compound  symmetry  system  method  film's refractive index n at 286 nm  film's extinction coefficient k at 286 nm
orthorhombic Mg3 N4 U1  Cmmm  gap: HSE06, wavelength: 286, period: 78, width: 24, height: 118  r²SCAN with the gap of HSE06, with independent particles  2.82  0.75